1. Cu in Fm-3m, Mn-Mn pair (Mn on Cu's site), 108-site supercell, 4.39 Å apart, on lattice sites 4.37 Å apart, sharing 2 host neighbours, parallel moments: r2SCAN (remark: this method missed its lab check on indium's pairs in Cu and Ag) binding energy (positive for attraction) 0.018 eV